PdAl$_4$F$_{15}$ [C2/c, #15], (11$\bar{1}$) facet; DFT (r2SCAN); CO bond distance in the adsorbed state: 1.123 Å